Calculated properties

* Al5 Co1 Sc1 (P4/mmm), neutral aluminum on the scandium site, 28-atom host supercell, chemical potentials taken from the elemental phases: r2SCAN+rVV10 E_form 3.11 eV